Computed values

TiN(111), with a full layer of NH in the places of the next N, Cl atom (no bond to the surface; accepting 3 H bonds from N) of reacted HCl (split into Cl (with no bond to the surface) and H (on N)), coverage 1.08 per nm² | PBEsol ΔSCF on r2SCAN+rVV10 geometries (remark: its lab check passed, but had no case like this; an idealized termination; other products may be lower) | core-level Cl 2p3/2 binding energy (from the Fermi level, calibrated to one measured line): 197.11 eV
uncovered (111) face of iridium, Cl atom (bonded to W, and to Ir of the surface; Cl-W 2.40 Å, Cl-surface Ir 2.40 Å; one of 2 alike) of intact adsorbed WCl5, adsorbate coverage of 0.98 per nm² | r2SCAN ΔSCF on r2SCAN+rVV10 geometries (remark: its lab check passed, but had no case like this) | core-level Cl 2p3/2 binding energy (from the Fermi level, calibrated to one measured line): 198.47 eV
bare Co(0001), Cl atom (bonded to 3 Co of the surface) of the adsorbed product of the step TiCl4 → TiCl3* + Cl*, coverage 1.19 per nm² | r2SCAN ΔSCF on r2SCAN+rVV10 geometries (remark: its lab check passed, but had no case like this; the product may have lower forms) | core-level Cl 2p3/2 binding energy (from the Fermi level, calibrated to one measured line): 198.63 eV
hydroxylated m-HfO2(001) at a bridging OH coverage of 7.6 nm⁻², Cl atom (bonded to Si; one of 2 alike) of intact adsorbed SiCl4, adsorbate coverage of 0.95 per nm² | HSE06 ΔSCF on r2SCAN+rVV10 geometries (remark: its lab check passed, but had no case like this) | core-level Cl 2p3/2 binding energy (from the vacuum level of the adsorbate-free surface, calibrated to one measured line): 204.96 eV
amorphous Ta2O5 with 4.7 OH per nm², Cl atom (in AlCl2; bonded to Al) of the adsorbed product of the step O-H* + AlCl3 → O-AlCl2* + HCl, coverage 0.79 per nm² | r2SCAN ΔSCF on r2SCAN+rVV10 geometries (remark: its lab check passed, but had no case like this; one small patch, and a learned potential made the glass; the surface is metastable, as it has a lower form; the product may have lower forms) | core-level Cl 2p3/2 binding energy (from the vacuum level of the adsorbate-free surface, calibrated to one measured line): 202.91 eV
Cl/Si(100)-(2×1) (1 ML, one Cl per dimer atom), Cl atom (in AlCl2; bonded to Al; one of 2 alike) of reacted AlMeCl2 (split into AlCl3 (with Cl from the slab, with no bond to the surface) and CH3 (on Si)), adsorbate coverage of 0.85 per nm² | PBEsol ΔSCF on r2SCAN+rVV10 geometries (remark: its lab check passed, but had no case like this; other products may be lower) | core-level Cl 2p3/2 binding energy (from the vacuum level of the adsorbate-free surface, calibrated to one measured line): 204.91 eV
uncovered (100) face of copper, Cl atom (bonded to Zr, and to Cu of the surface; one of 4 alike) of intact adsorbed ZrCl4, adsorbate coverage of 0.99 per nm² | r2SCAN ΔSCF on r2SCAN+rVV10 geometries (remark: its lab check passed, but had no case like this) | core-level Cl 2p3/2 binding energy (from the Fermi level, calibrated to one measured line): 198.63 eV
bare Nb(110), Cl atom (bonded to 3 Nb of the surface) of the adsorbed product of the step MoCl5 → MoCl4* + Cl*, coverage 0.81 per nm² | r2SCAN ΔSCF on r2SCAN+rVV10 geometries (remark: its lab check passed, but had no case like this; the product may have lower forms) | core-level Cl 2p3/2 binding energy (from the Fermi level, calibrated to one measured line): 199.55 eV
NH2/NH-terminated β-Si3N4(0001) with 6.0 NH2 nm⁻² and 6.0 NH nm⁻², Cl atom (in Cl4Ta; bonded to Ta; one of 4 alike) of the adsorbed product of the step N-H* + TaCl5 → N-TaCl4* + HCl, adsorbate coverage of 0.67 per nm² | PBEsol ΔSCF on r2SCAN+rVV10 geometries (remark: its lab check passed, but had no case like this; the product may have lower forms) | core-level Cl 2p3/2 binding energy (from the vacuum level of the adsorbate-free surface, calibrated to one measured line): 202.46 eV
clean InAs(110) surface, Cl atom (bonded to In of the surface) of the adsorbed product of the step TiCl4 → TiCl3* + Cl*, adsorbate coverage of 0.64 per nm² | r2SCAN ΔSCF on r2SCAN+rVV10 geometries (remark: its lab check passed, but had no case like this; the product may have lower forms) | core-level Cl 2p3/2 binding energy (from the vacuum level of the adsorbate-free surface, calibrated to one measured line): 202.38 eV
bare β-Ga2O3(010), Cl atom (bonded to 2 Ga of the surface) of reacted ZrCl4 (split into Cl3Zr (on Ga and O) and Cl (on Ga)), coverage 0.73 per nm² | r2SCAN ΔSCF on r2SCAN+rVV10 geometries (remark: its lab check passed, but had no case like this; the surface is metastable, as it has a lower form; other products may be lower) | core-level Cl 2p3/2 binding energy (from the vacuum level of the adsorbate-free surface, calibrated to one measured line): 205.65 eV
bare Pd(111), Cl atom (bonded to 3 Pd of the surface) of reacted ClF3 (split into Cl (on Pd) and 3 × F (on Pd)), coverage 0.95 per nm² | PBEsol ΔSCF on r2SCAN+rVV10 geometries (remark: its lab check passed, but had no case like this; other products may be lower) | core-level Cl 2p3/2 binding energy (from the Fermi level, calibrated to one measured line): 198.15 eV